Relaxed structures from a DFT study of an O vacancy near the interface of amorphous SiO2 on β-Ga2O3(-201)

They can include metastable forms and reference structures, such as a clean host or a free molecule. Learned potentials proposed many of the starting structures, and made any amorphous part.

A periodic cell (Ga120O311Si66, charge +1, net moment 1 μB), relaxed in HSE06:
497
Lattice="10.9108 10.5813 0 -10.2616 10.5813 0 0 0 27.0751" pbc="T T T"
Ga -6.499 6.801 0.298
Ga -2.291 11.163 0.35
Ga 3.988 6.816 0.39
Ga 8.256 11.186 0.464
Ga -0.357 2.877 0.662
Ga 1.716 4.751 0.687
Ga -0.037 13.48 0.666
Ga 2.032 15.362 0.692
O -0.511 11.694 0.824
O -0.863 1.104 0.862
O 3.457 5.141 0.948
O -4.787 7.161 0.899
O 5.739 7.173 0.885
O -2.553 9.391 0.898
O 7.988 9.386 0.887
O 3.787 15.743 0.855
O -8.107 10.861 0.984
O 1.407 3.001 1.067
O -1.644 6.535 1.067
O 2.439 10.89 1.141
O 1.721 13.618 1.093
O -1.373 17.164 1.183
O 0.4 19.514 1.202
O -7.584 7.989 1.331
Ga -4.222 8.823 1.299
Ga 6.313 8.829 1.315
O 0.158 8.892 1.255
O 2.961 8.008 1.418
O -5.458 10.116 1.387
O -3.323 12.236 1.381
O -4.32 4.476 1.493
O 5.098 10.12 1.526
O 7.222 12.226 1.5
O -6.146 12.969 1.453
O 4.424 12.971 1.498
O -3.983 15.066 1.474
O -1.547 3.844 1.599
O -1.207 14.474 1.6
O 1.082 16.616 1.634
O 0.794 5.964 1.689
Ga -5.719 14.661 2.236
Ga 4.855 14.674 2.242
Ga 0.044 0.05 2.286
Ga -4.03 6.106 2.347
Ga -1.577 8.449 2.264
Ga -7.085 9.624 2.269
Ga 0.43 10.653 2.266
Ga -4.952 11.786 2.268
Ga -7.797 12.662 2.339
Ga -2.839 13.822 2.302
Ga -3.703 16.691 2.333
Ga -1.287 18.997 2.268
Ga 3.477 9.624 2.404
Ga 5.592 11.795 2.383
Ga 2.773 12.683 2.381
Ga 7.733 13.826 2.353
Ga 1.793 18.133 2.409
Ga -0.919 5.443 2.543
Ga 1.418 7.539 2.458
Ga -0.601 16.058 2.62
O -3.413 7.994 2.963
O 7.134 7.994 2.969
O 0.761 1.498 3.242
O -1.096 10.047 3.25
O -8.931 9.32 3.263
O 1.669 9.332 3.33
O 9.443 10.029 3.264
O 1.083 12.109 3.265
O 2.956 3.628 3.401
O 5.053 5.684 3.389
O -0.552 7.288 3.411
O -6.818 11.295 3.374
O -4.487 13.444 3.441
O 3.268 14.263 3.396
O 5.368 16.281 3.39
O -2.65 5.315 3.466
O 3.773 11.336 3.467
O 6.072 13.471 3.498
O -2.339 15.899 3.487
O -0.243 17.876 3.451
O -6.082 8.558 3.596
O -3.925 10.675 3.58
O -1.738 12.849 3.644
O -2.07 2.256 3.679
O 0.119 4.347 3.722
O 4.49 8.545 3.673
O 6.638 10.676 3.672
O 0.46 14.954 3.739
O 2.288 6.51 3.787
O 2.621 17.112 3.761
Ga -2.262 11.181 4.148
Ga -0.365 2.65 4.192
Ga 1.831 4.785 4.217
Ga -6.574 6.909 4.245
Ga 4.008 6.874 4.248
Ga -4.437 9.052 4.224
Ga 8.308 11.176 4.195
Ga -0.046 13.255 4.203
Ga 6.142 9.037 4.271
Ga 2.165 15.4 4.262
Ga -9.052 9.416 5.187
Ga 1.542 9.432 5.225
Ga -6.854 11.499 5.231
Ga -4.655 13.638 5.25
Ga -2.806 5.212 5.312
Ga -0.645 7.313 5.281
Ga 3.732 11.521 5.319
Ga 5.911 13.66 5.306
Ga -2.486 15.796 5.324
Ga -0.327 17.905 5.316
O 1.033 7.773 5.838
O -7.373 9.826 5.795
O -5.175 11.959 5.823
O 1.363 18.354 5.846
O -3.304 3.544 5.88
O -1.109 5.64 5.884
O 3.213 9.84 5.859
O 5.411 11.984 5.898
O -2.974 14.116 5.862
O -0.791 16.225 5.902
O -3.999 6.399 6.036
O -1.851 8.496 5.99
O 8.733 8.505 6.037
O -4.57 9.15 6.047
O -10.209 10.604 6.001
O 0.384 10.624 6.021
O -2.371 11.279 6.027
O -0.486 2.788 6.065
O 1.684 4.893 6.081
O 6.602 6.414 6.053
O -6.739 7.038 6.093
O 3.857 7.022 6.093
O 6.015 9.151 6.097
O 8.207 11.284 6.072
O -7.997 12.692 6.052
O 2.584 12.726 6.106
O -0.164 13.386 6.075
O -5.802 14.818 6.065
O 4.758 14.838 6.113
O 2.007 15.505 6.117
Ga 2.089 6.661 7.042
Ga -1.196 10.035 7.019
Ga 0.706 1.543 7.067
Ga -2.285 2.451 7.085
Ga 2.907 3.64 7.066
Ga -0.068 4.529 7.101
Ga -5.532 5.796 7.107
Ga 5.07 5.784 7.076
Ga -3.382 7.915 7.083
Ga 7.206 7.926 7.135
Ga -6.362 8.802 7.096
Ga 4.242 8.797 7.126
Ga 9.398 10.033 7.053
Ga -4.167 10.928 7.091
Ga 1.022 12.143 7.098
Ga -1.951 13.033 7.075
Ga 3.217 14.257 7.144
Ga 0.247 15.134 7.127
Ga 2.406 17.261 7.095
Ga 6.42 10.941 7.151
O -1.084 1.211 8.091
O 1.107 3.296 8.137
O 3.289 5.398 8.057
O 0.561 6.079 8.117
O 5.446 7.546 8.103
O -5.138 7.559 8.08
O -7.9 8.213 8.114
O 2.688 8.174 8.105
O -2.967 9.667 8.059
O 7.616 9.682 8.111
O -5.733 10.352 8.078
O 4.848 10.358 8.123
O -0.762 11.806 8.104
O -3.491 12.443 8.122
O 3.597 16.022 8.139
O 0.865 16.677 8.142
O -1.634 3.951 8.152
O -0.169 8.948 8.223
O 7.097 12.465 8.184
O 1.429 13.91 8.174
O -1.314 14.534 8.165
O -4.486 4.73 8.344
O -2.33 6.808 8.285
O -8.556 11.065 8.322
O 2.028 11.069 8.341
O -4.154 15.306 8.319
O -1.993 17.404 8.329
O 0.164 19.537 8.279
O -6.331 13.192 8.35
O 4.248 13.205 8.4
Ga -0.64 7.276 8.796
Ga 1.519 9.38 8.827
Ga -2.799 5.146 8.919
Ga -9.063 9.396 8.893
Ga -6.872 11.524 8.943
Ga -4.644 13.633 8.927
Ga -2.478 15.734 8.92
Ga -0.306 17.869 8.877
Ga 3.705 11.533 8.984
Ga 5.927 13.656 8.988
Ga -1.209 1.312 9.932
Ga 3.175 5.454 9.868
Ga -5.297 7.686 9.938
Ga -3.1 9.795 9.93
Ga 0.947 3.403 10.015
Ga 5.277 7.675 9.968
Ga 7.467 9.805 9.988
Ga -0.869 11.913 9.962
Ga 3.451 16.145 9.993
Ga 1.303 14.034 10.053
O -3.569 8.077 10.393
O 7.006 8.079 10.411
O -1.382 10.227 10.394
O 9.193 10.233 10.44
O -5.76 5.998 10.48
O 4.825 5.962 10.46
O 0.435 1.748 10.59
O 2.637 3.846 10.563
O 0.787 12.367 10.582
O 2.978 14.495 10.629
O -0.739 7.313 10.655
O -6.368 8.915 10.703
O 4.209 8.946 10.681
O 1.343 9.308 10.658
O -0.39 17.903 10.74
O 1.675 20.01 10.738
O -0.274 4.551 10.848
O -2.929 5.2 10.801
O -4.219 10.915 10.807
O -7.059 11.699 10.762
O 3.514 11.766 10.798
O -4.579 13.786 10.777
O -2.567 15.778 10.801
O 6.355 10.932 10.879
O 5.966 13.827 10.853
O 2.373 17.365 10.865
O 2.159 6.566 10.979
O 0.124 15.171 10.961
O 8.673 12.841 11.276
O -1.888 12.862 11.306
Ga -2.627 7.044 11.629
Ga -0.324 9.164 11.616
Ga -2.282 17.63 11.647
Ga 0.37 6.16 11.684
Ga -0.003 19.754 11.685
Ga -7.835 8.375 11.796
Ga 2.712 8.464 11.752
Ga -4.443 15.473 11.767
Ga 6.079 15.54 11.79
Ga 0.816 16.779 11.767
Ga -8.731 11.256 11.906
Ga 1.863 11.372 11.928
Ga -3.758 12.387 11.934
Ga -6.652 13.318 11.94
Ga -1.795 4.104 11.986
Ga -5.853 10.432 11.953
Ga 4.717 10.461 11.986
Ga 6.794 12.424 12.013
Ga 3.928 13.398 12.01
Ga -1.449 14.708 12.007
O -1.909 8.639 12.464
O 8.642 8.664 12.457
O 6.364 6.479 12.61
O 0.185 10.751 12.605
O -0.148 0.156 12.721
O 4.188 4.416 12.684
Ga 2.975 5.751 12.734
O -4.197 6.471 12.684
O -7.581 10.011 12.708
O 2.965 10.079 12.683
O -5.418 12.155 12.748
O 0.773 7.867 12.828
O 5.13 12.178 12.806
O 4.569 15.008 12.845
O 2.004 2.282 12.872
O -1.551 5.969 12.904
Ga 9.496 11.986 12.922
O 2.3 12.945 12.946
O 1.289 5.135 12.971
O 3.647 7.376 12.998
Ga -1.048 11.976 13.048
O -1.243 16.555 12.971
O 1.048 18.548 13.003
O -6.871 7.288 13.059
O -3.289 14.335 13.145
O 1.757 15.755 13.06
O -3.48 3.648 13.196
O 5.696 9.348 13.232
O -4.818 9.364 13.187
O -0.817 3.086 13.34
O -2.709 11.31 13.359
O 7.872 11.307 13.395
O -0.518 13.702 13.385
Ga -3.053 9.503 13.575
Ga 7.475 9.504 13.556
Ga 3.447 16.268 13.573
Ga 0.943 3.486 13.735
Ga 5.373 7.585 13.749
Ga -5.16 7.663 13.811
Ga 1.217 14.143 13.813
Si -2.064 6.583 14.41
Si 0.709 7.836 14.473
O 7.432 7.848 14.525
Si -1.799 17.171 14.454
O -3.149 7.812 14.561
Si 0.94 18.479 14.642
Si -3.399 3.835 14.845
Si -3.335 14.527 14.801
O 1.773 6.768 15.045
O -0.726 7.288 14.99
O 1.004 9.342 14.985
O -2.572 5.215 15.148
O 2.063 17.399 15.086
O -0.446 17.786 15.135
O -2.461 15.861 15.166
O -0.663 11.336 15.333
O 1.118 4.053 15.429
O 4.885 7.066 15.413
O -2.64 13.197 15.443
O -5.801 7.585 15.515
O 8.15 13.073 15.545
O -4.818 14.64 15.47
O 6.041 14.628 15.52
O 1.239 14.77 15.545
O 1.295 19.811 15.502
O 3.636 15.763 15.659
Si 0.713 10.604 15.932
Si 1.614 5.46 16.017
O 9.741 10.846 16.042
O 1.767 11.834 16.022
Si 2.007 16.081 16.027
Si -1.952 11.947 16.16
O 3.858 13.348 16.338
O -2.913 10.667 16.425
Si 4.699 14.707 16.381
O 3.144 5.255 16.501
O -8.969 11.727 16.507
Si 8.52 11.828 16.521
Si -9.923 10.417 16.556
O -6.816 13.334 16.639
Si -5.961 14.717 16.632
Si 4.92 7.858 16.77
O 3.884 9.132 16.849
O 7.222 10.942 16.935
Si -5.713 8.17 16.968
O 6.418 8.471 16.992
O 0.521 5.909 17.114
Si 2.686 12.59 17.137
O -6.55 9.538 17.318
O -4.17 8.54 17.359
O 0.588 10.008 17.414
Si -8.036 12.669 17.464
O 1.523 16.593 17.466
O -1.334 12.41 17.559
Si -3.46 9.916 17.769
O -1.719 1.81 17.855
Si 6.722 9.733 17.918
O 4.91 15.161 17.922
O 3.447 11.524 18.033
O 4.566 7.011 18.119
O -6.369 7.143 18.051
O -5.236 15.013 18.065
O 1.237 20.438 18.122
O -2.54 4.265 18.24
Si 3.83 9.993 18.224
O 1.919 13.549 18.209
O -1.77 14.925 18.245
O 1.344 3.073 18.411
O -4.595 10.903 18.408
Si -0.03 6.412 18.525
Si -6.169 10.55 18.513
O -7.239 11.731 18.512
O -1.634 6.613 18.7
Si 1.023 9.349 18.826
O -2.284 9.609 18.824
O 5.365 10.035 18.777
Si -1.559 13.42 18.775
Si -2.195 2.86 18.948
O 0.651 7.802 18.885
Si 5.135 16.478 18.861
Si 0.838 16.859 18.904
O -0.766 17.155 18.939
Si 5.191 5.789 18.953
O -4.208 6.188 19.028
O 7.873 9.339 18.982
O 2.608 9.426 19.125
O -3.489 16.723 19.15
Si -2.753 5.564 19.192
Si -2.002 16.143 19.294
O 1.498 18.215 19.538
O 0.38 5.274 19.567
O 7.325 12.926 19.6
O -2.899 13.028 19.582
Si 1.252 13.941 19.641
Si 1.189 19.779 19.594
Si 0.547 3.691 19.692
O -0.237 13.325 19.69
O 1.183 15.56 19.776
O -0.891 2.965 19.896
O 0.095 10.131 19.899
O -6.373 9.973 20.036
Si -1.469 9.81 20.205
O 4.438 16.361 20.316
O -0.15 20.265 20.269
O 4.424 5.651 20.383
Si 8.505 9.575 20.426
O -2.657 5.009 20.715
O -1.835 15.604 20.812
O 2.022 13.422 20.95
O -2.127 11.012 21.025
Si 7.079 12.214 21.035
Si -3.054 12.314 21.042
O 1.275 3.602 21.102
O -8.69 9.633 21.094
O 8.045 10.947 21.074
O -1.501 8.553 21.225
Si -7.196 10.596 21.249
O 5.554 11.709 21.172
O -7.563 12.139 21.251
O 8.261 8.412 21.529
O 3.201 10.293 21.694
Si 4.582 5.142 21.923
Si 4.631 16.018 21.901
Si -3.324 4.323 22.032
O -4.158 15.225 22.027
O 5.999 15.185 22.041
Si 2.326 2.923 22.066
O -2.402 13.33 22.127
O 7.638 13.283 22.107
Si -2.582 14.934 22.086
O 3.606 3.875 22.242
Si 4.393 11.305 22.22
Si 2.625 13.767 22.416
O 3.311 15.22 22.383
O 0.811 8.721 22.477
Si -0.825 8.618 22.705
O -6.495 10.39 22.667
O 3.77 12.693 22.723
Si 2.077 9.708 22.769
O 0.307 18.992 22.789
Si 1.63 19.871 22.758
O -6.122 6.694 22.886
O 4.298 6.302 23.022
Si -1.334 19.141 23.008
O -2.475 4.896 23.26
O -9.429 10.788 23.266
O 1.411 11.051 23.33
O -1.919 15.522 23.413
O 1.567 2.633 23.483
O -1.331 7.3 23.495
O -1.371 9.951 23.469
O 5.076 10.628 23.518
O -8.058 8.676 23.593
O 8.637 10.045 23.564
O 1.545 13.618 23.635
O 3.003 9.02 23.892
O -1.908 18.04 23.996
Si -2.385 6.242 24.145
Si -6.749 9.592 24.056
Si 0.687 1.505 24.232
O -3.886 6.78 24.28
Si -5.454 7.109 24.321
O -5.454 8.729 24.332
O -0.913 1.601 24.431
Si 1.177 12.222 24.388
Si 4.866 6.741 24.501
Si 4.393 9.575 24.532
Si -2.433 16.589 24.499
O 5.365 8.301 24.602
O -4.02 16.495 24.669
O -0.377 12.089 24.805
Si -1.324 10.743 24.878
Si 9.045 10.907 24.868
O -6.943 10.511 25.378
O -1.916 5.844 25.617
O -6.32 6.623 25.572
O -2.646 11.229 25.635
O 1.243 1.314 25.748
O 3.802 6.548 25.676
O 2.055 11.965 25.741
O 9.842 9.802 25.785
O 7.875 11.453 25.787
O -0.732 9.614 25.894
O -1.809 16.236 25.912
O 4.077 10.283 25.968
O -8.916 9.238 26.218
O 0.221 7.195 26.324
O 1.755 9.356 26.269
O 0.249 17.848 26.252
Si -8.183 10.67 26.434
Si 2.619 10.683 26.585
Si 0.509 19.384 26.624
O 0.064 4.614 26.716
Si 0.344 8.752 26.681
O 0.387 15.245 26.73
Si -0.834 6.032 26.778
Si -0.596 16.602 26.884

A periodic cell (Ga120O311Si66), relaxed in HSE06:
497
Lattice="10.9108 10.5813 0 -10.2616 10.5813 0 0 0 27.0751" pbc="T T T"
Ga -6.465 6.856 0.307
Ga 4.148 6.856 0.288
Ga 8.355 11.188 0.345
Ga -2.25 11.189 0.378
Ga -0.3 2.916 0.66
Ga 1.775 4.79 0.686
Ga 0.015 13.492 0.666
Ga 2.1 15.361 0.69
O -0.782 1.135 0.832
O 3.53 5.194 0.811
O -0.469 11.712 0.847
O 3.854 15.762 0.824
O -4.744 7.189 0.916
O 5.851 7.199 0.928
O -2.521 9.415 0.914
O 8.076 9.413 0.885
O -1.254 17.146 1.04
O 1.46 3.044 1.081
O -1.607 6.543 1.061
O 1.769 13.623 1.11
O -8.126 10.921 1.166
O 2.405 10.912 1.222
Ga -4.189 8.851 1.34
O 0.186 8.897 1.276
Ga 6.408 8.863 1.34
O 0.556 19.489 1.256
O -7.524 8.008 1.399
O 3.069 8.014 1.38
O -3.302 12.239 1.414
O 7.29 12.229 1.388
O -4.276 4.484 1.471
O -5.428 10.127 1.526
O 5.159 10.127 1.535
O -6.116 12.984 1.48
O 4.457 12.973 1.487
O -3.952 15.079 1.478
O -1.497 3.876 1.592
O -1.18 14.464 1.589
O 0.85 5.998 1.693
O 1.183 16.572 1.698
Ga -5.689 14.692 2.215
Ga 4.896 14.685 2.213
Ga -3.128 3.238 2.297
Ga -3.989 6.114 2.336
Ga -1.538 8.482 2.295
Ga -10.095 10.675 2.266
Ga 0.491 10.674 2.285
Ga -4.926 11.812 2.341
Ga 5.667 11.811 2.332
Ga -2.809 13.831 2.309
Ga -3.669 16.706 2.349
Ga -1.199 19.055 2.257
Ga 1.515 7.56 2.423
Ga -7.044 9.629 2.411
Ga 3.546 9.623 2.423
Ga -7.764 12.693 2.381
Ga 2.815 12.692 2.409
Ga 1.83 18.142 2.435
Ga -0.883 5.483 2.55
Ga -0.552 16.065 2.537
O -3.373 8.022 2.986
O 7.226 8.029 2.98
O 9.544 10.069 3.245
O 0.803 1.549 3.276
O -8.859 9.336 3.326
O 1.722 9.321 3.333
O -1.045 10.075 3.272
O 1.122 12.128 3.306
O 2.982 3.706 3.373
O -5.501 5.695 3.381
O 5.084 5.698 3.391
O -0.546 7.297 3.428
O 3.312 14.283 3.389
O -0.205 17.887 3.412
O -2.623 5.337 3.459
O -6.767 11.346 3.455
O 3.813 11.338 3.465
O -4.465 13.469 3.465
O 6.127 13.459 3.456
O -2.291 15.932 3.458
O -3.88 10.696 3.641
O 6.712 10.695 3.635
O -2.034 2.28 3.651
O 0.149 4.391 3.733
O -6.033 8.555 3.678
O 4.558 8.551 3.681
O -1.716 12.872 3.66
O 0.471 14.975 3.735
O 2.336 6.549 3.792
O 2.66 17.13 3.797
Ga -0.341 2.693 4.195
Ga 1.858 4.833 4.237
Ga -2.216 11.203 4.179
Ga 8.38 11.191 4.17
Ga -0.023 13.281 4.205
Ga 2.181 15.414 4.238
Ga -6.526 6.89 4.265
Ga 4.057 6.891 4.274
Ga -4.382 9.065 4.267
Ga 6.212 9.065 4.264
Ga -9.03 9.426 5.224
Ga 1.551 9.421 5.231
Ga -2.804 5.228 5.3
Ga -0.644 7.323 5.295
Ga -6.838 11.523 5.303
Ga 3.745 11.517 5.31
Ga -4.655 13.664 5.274
Ga 5.932 13.657 5.266
Ga -2.476 15.814 5.3
Ga -0.316 17.909 5.283
O -7.357 9.844 5.843
O 3.225 9.838 5.847
O 1.363 18.358 5.847
O -3.292 3.552 5.86
O -1.115 5.651 5.892
O 1.036 7.771 5.855
O -5.157 11.99 5.874
O 5.429 11.986 5.872
O -2.967 14.141 5.865
O -0.786 16.238 5.889
O -3.994 6.415 6.035
O 6.591 6.416 6.033
O -1.851 8.511 6.008
O 8.736 8.512 5.998
O -10.195 10.619 6.012
O 0.389 10.616 6.023
O 8.231 11.296 6.046
O -0.478 2.81 6.067
O 1.692 4.916 6.1
O -6.724 7.029 6.107
O 3.858 7.03 6.114
O -4.559 9.168 6.088
O 6.028 9.167 6.085
O -2.359 11.3 6.055
O -7.991 12.723 6.087
O 2.594 12.72 6.093
O -0.156 13.393 6.076
O -5.813 14.835 6.091
O 4.777 14.83 6.087
O 2.016 15.496 6.1
Ga -1.191 10.042 7.041
Ga 9.398 10.042 7.033
Ga 0.706 1.561 7.081
Ga -2.278 2.46 7.071
Ga 2.902 3.671 7.121
Ga -0.072 4.546 7.107
Ga -5.526 5.79 7.101
Ga 5.059 5.793 7.105
Ga 2.087 6.669 7.089
Ga -3.382 7.927 7.109
Ga 7.205 7.928 7.105
Ga -6.347 8.806 7.121
Ga 4.236 8.804 7.126
Ga -4.163 10.947 7.133
Ga 6.424 10.943 7.128
Ga 1.029 12.142 7.088
Ga -1.955 13.045 7.079
Ga 3.229 14.251 7.119
Ga 0.254 15.13 7.108
Ga 2.414 17.251 7.081
O -1.086 1.223 8.086
O 3.275 5.417 8.125
O 0.536 6.088 8.123
O -5.138 7.554 8.096
O 5.447 7.554 8.098
O -7.903 8.207 8.099
O 2.681 8.206 8.108
O -2.973 9.685 8.088
O 7.614 9.683 8.083
O -5.734 10.364 8.114
O 4.853 10.363 8.113
O -0.764 11.805 8.093
O 3.602 15.996 8.118
O 0.864 16.672 8.118
O 1.103 3.318 8.158
O -1.634 3.954 8.159
O -3.487 12.469 8.166
O 7.102 12.463 8.16
O 1.427 13.899 8.161
O -1.309 14.541 8.161
O 0.151 19.537 8.25
O -4.484 4.723 8.323
O -2.335 6.819 8.302
O -0.176 8.955 8.26
O -8.56 11.071 8.325
O 2.025 11.07 8.331
O -4.161 15.308 8.327
O -2.01 17.402 8.296
O -6.339 13.199 8.387
O 4.249 13.196 8.385
Ga -0.645 7.28 8.836
Ga -0.319 17.864 8.829
Ga -2.806 5.149 8.908
Ga -9.072 9.393 8.857
Ga 1.512 9.393 8.866
Ga -2.482 15.735 8.909
Ga -6.886 11.532 8.975
Ga 3.701 11.531 8.975
Ga 5.928 13.647 8.966
Ga -4.662 13.653 8.973
Ga -1.238 1.332 9.928
Ga -0.917 11.913 9.934
Ga 0.948 3.423 10.034
Ga 3.122 5.523 9.978
Ga -5.32 7.668 9.957
Ga 5.267 7.668 9.96
Ga -3.165 9.819 9.956
Ga 7.421 9.819 9.952
Ga 1.272 14.001 10.035
Ga 3.449 16.101 9.971
O -3.601 8.091 10.411
O 6.986 8.092 10.408
O -1.443 10.245 10.417
O 9.144 10.245 10.406
O -5.772 5.967 10.468
O 4.813 5.968 10.474
O 0.409 1.771 10.579
O 2.622 3.879 10.618
O 0.731 12.35 10.585
O 2.948 14.458 10.613
O -0.768 7.301 10.691
O -6.404 8.912 10.684
O 4.182 8.912 10.688
O 1.308 9.409 10.701
O -0.443 17.883 10.683
O 1.634 19.989 10.691
O -2.925 5.197 10.783
O 2.026 6.764 10.777
O -4.291 10.946 10.825
O 6.298 10.946 10.824
O -7.125 11.725 10.789
O 3.462 11.722 10.789
O -4.64 13.825 10.829
O 5.949 13.82 10.822
O -2.599 15.783 10.783
O 2.353 17.344 10.765
O -0.227 4.574 10.937
O 0.096 15.152 10.937
O -1.951 12.868 11.264
O 8.64 12.868 11.26
Ga -2.62 7.031 11.612
Ga -0.373 9.165 11.618
Ga -2.295 17.614 11.61
Ga -0.048 19.746 11.605
Ga 0.493 6.18 11.695
Ga -7.894 8.365 11.738
Ga 2.695 8.366 11.746
Ga 0.82 16.761 11.685
Ga -4.543 15.503 11.814
Ga 6.048 15.5 11.801
Ga -8.783 11.28 11.906
Ga 1.802 11.277 11.91
Ga -1.818 4.133 11.98
Ga 4.656 10.45 11.953
Ga -5.933 10.451 11.951
Ga -3.855 12.424 11.98
Ga 6.733 12.425 11.983
Ga -6.74 13.38 12.023
Ga 3.85 13.375 12.014
Ga -1.497 14.718 11.982
O -1.952 8.639 12.468
O 8.639 8.641 12.462
O -4.235 6.468 12.632
O 6.351 6.474 12.633
O 0.107 10.748 12.645
O 10.693 10.75 12.63
O -7.658 10 12.68
O 2.93 10.001 12.685
O 4.175 4.42 12.84
O -5.519 12.168 12.779
O 5.069 12.166 12.778
O 4.508 14.995 12.828
O 1 18.431 12.833
O 1.908 2.309 12.934
O 0.665 7.854 12.851
Ga -1.155 11.988 12.916
Ga 9.434 11.989 12.909
O 2.236 12.889 12.927
O 1.402 5.157 13.03
O -1.653 5.932 12.953
O -6.949 7.276 13.007
O 3.637 7.278 13.015
O 1.732 15.74 13.02
O -1.322 16.521 12.951
O -4.904 9.369 13.18
O 5.686 9.371 13.18
O 7.271 14.237 13.181
O -3.314 14.256 13.183
O -0.915 3.097 13.345
O -2.793 11.32 13.336
O 7.798 11.319 13.335
O -0.592 13.679 13.343
Ga -3.128 9.508 13.529
Ga 7.463 9.508 13.526
Ga 3.074 5.683 13.602
Ga 3.409 16.257 13.586
Ga 0.822 3.54 13.748
Ga -5.22 7.636 13.725
Ga 5.368 7.639 13.731
Ga 1.147 14.121 13.732
Si -2.224 6.551 14.42
Si -1.886 17.146 14.418
O -3.234 7.841 14.527
O 7.357 7.846 14.525
Si 0.503 7.868 14.482
Si 0.843 18.46 14.463
Si -3.649 3.838 14.834
Si -3.318 14.443 14.836
O 1.131 19.967 14.933
O 0.772 9.366 14.992
O -0.521 17.794 15.04
O 1.624 6.862 15.078
O -0.856 7.185 15.051
O 1.95 17.452 15.077
O -2.857 5.236 15.16
O -2.507 15.828 15.164
O -5.804 7.267 15.409
O 4.784 7.278 15.415
O 1.036 14.774 15.439
O 0.718 4.191 15.46
O -2.669 13.128 15.548
O 7.938 13.117 15.545
O 5.766 14.508 15.5
O -4.809 14.559 15.503
O 3.438 15.735 15.632
O 3.106 5.151 15.665
O -1.087 10.985 15.662
O 9.524 10.956 15.661
Si 1.799 16.076 15.943
Si 1.468 5.5 15.968
Si 0.395 10.439 16.132
Si 0.766 21.016 16.099
O 1.097 1.144 16.299
O 1.4 11.709 16.318
Si 4.142 4.091 16.42
Si -2.25 11.846 16.43
Si 8.385 11.847 16.434
Si 4.449 14.658 16.406
O -7.054 13.36 16.451
O 3.454 13.394 16.451
Si -5.794 8.03 16.783
Si 4.791 8.056 16.783
O -6.738 9.368 16.89
O 3.816 9.374 16.882
O -3.507 10.932 16.91
O 7.129 10.963 16.963
O -4.279 8.487 17.181
O 6.31 8.522 17.167
Si -8.192 12.583 17.302
Si 2.355 12.583 17.32
O 0.914 5.952 17.391
O 1.258 16.486 17.383
O 0.829 20.108 17.42
O 0.386 9.586 17.488
O 9.209 12.303 17.737
O -1.5 12.268 17.785
O 4.454 4.58 17.938
O 4.771 15.14 17.923
O -6.385 7.118 18.004
O 4.2 7.145 18.006
Si -3.916 9.799 18.03
Si 6.672 9.815 18.052
O -2.522 4.12 18.214
O -7.325 11.62 18.241
O 3.296 11.657 18.222
O -2.326 14.659 18.239
O 1.259 2.971 18.321
Si -6.848 10.101 18.34
Si 3.718 10.122 18.325
O 1.496 13.479 18.365
O -1.486 6.407 18.718
Si 0.44 16.819 18.739
O -1.18 16.939 18.653
Si 4.836 5.915 18.814
O -4.151 6.101 18.805
Si 0.135 6.284 18.774
Si 5.16 16.464 18.808
O -3.828 16.727 18.817
Si -2.148 2.716 18.906
O -5.291 10.148 18.889
O 5.272 10.135 18.865
Si 1.261 19.764 18.935
Si 0.869 9.249 18.991
O -2.675 9.505 19.033
Si -1.977 13.255 18.951
Si -2.726 5.447 19.116
O 7.904 9.531 19.078
Si -2.428 16.016 19.111
O -8.066 9.415 19.186
O 2.46 9.504 19.174
O 0.666 7.688 19.319
O 0.988 18.219 19.28
O -3.353 12.713 19.642
O 7.404 12.753 19.609
Si 0.618 3.463 19.735
O 0.769 15.611 19.739
O 0.521 5.075 19.756
Si 0.817 13.998 19.753
O 0.229 20.684 19.791
O -0.87 2.839 19.885
O -0.183 10.124 19.894
O -0.679 13.388 19.907
O 4.295 5.899 20.335
Si -1.731 9.782 20.326
Si 8.966 9.789 20.284
O 4.611 16.443 20.329
O -2.735 4.965 20.658
O -2.412 15.548 20.659
O 1.461 3.075 21.034
Si 7.263 12.117 21.102
O 1.607 13.645 21.093
O -2.491 10.907 21.196
O 8.418 11.009 21.169
Si -3.592 12.096 21.155
O -1.543 8.531 21.341
O 5.816 11.437 21.331
O -1.113 19.124 21.299
O -7.086 10.374 21.637
O 3.31 10.25 21.725
Si 4.402 5.625 21.944
Si 4.694 16.147 21.937
Si -3.312 4.34 22.041
O 3.814 12.87 22.043
Si -2.986 14.916 22.044
Si -5.894 11.495 22.053
O -6.59 12.947 22.089
O -3.024 13.294 22.111
O 7.637 13.305 22.121
Si 4.423 11.4 22.151
O -4.533 15.33 22.203
O 6.032 15.278 22.184
Si 2.414 3.352 22.305
O 3.043 4.837 22.348
Si 2.623 13.907 22.313
O 3.327 15.36 22.327
O 1.334 19.426 22.42
O 0.869 8.775 22.529
Si -8.295 9.862 22.683
Si -0.306 19.223 22.711
Si -0.777 8.642 22.773
Si 2.151 9.759 22.815
O -6.087 6.857 22.91
O 4.554 6.92 22.903
O -8.993 11.234 23.139
O -2.331 4.915 23.177
O -1.988 15.486 23.174
O 1.504 11.154 23.277
O -1.295 10.002 23.502
O 9.403 9.955 23.494
O -0.779 17.879 23.5
O -1.274 7.338 23.592
O -5.531 11.142 23.604
O 1.572 3.099 23.69
O 4.761 11.176 23.715
O 1.823 13.651 23.723
O -7.439 9.306 23.928
O 3.044 9.184 24.028
Si -2.327 6.212 24.14
Si -1.908 16.833 24.073
O 6.843 6.779 24.15
Si 1.005 1.71 24.312
O -3.867 6.62 24.254
Si 5.309 7.245 24.335
Si -5.365 7.199 24.356
Si 1.261 12.28 24.385
O -5.009 8.779 24.551
O 5.55 8.842 24.566
Si 4.377 9.916 24.632
Si -6.079 9.959 24.553
O -0.57 1.586 24.665
O -0.317 12.178 24.735
Si -1.255 10.83 24.889
Si 9.421 10.814 24.862
O -1.879 5.794 25.616
O -6.298 6.75 25.577
O 4.425 6.722 25.566
O 8.097 11.302 25.616
O -1.504 16.442 25.573
O -2.568 11.317 25.658
O -8.519 11.95 25.725
O 2.011 11.974 25.799
O -0.657 9.712 25.92
O 10.032 9.73 25.917
O -6.412 10.495 26.048
O 4.082 10.433 26.136
O 0.216 7.236 26.308
O -8.677 9.332 26.311
O 1.8 9.357 26.34
O 0.613 17.818 26.308
Si -7.915 10.728 26.614
O 0.128 4.648 26.718
Si 0.363 8.781 26.702
Si 2.586 10.727 26.672
O 0.456 15.23 26.715
Si 0.784 19.365 26.687
Si -0.804 6.043 26.773
Si -0.444 16.647 26.753
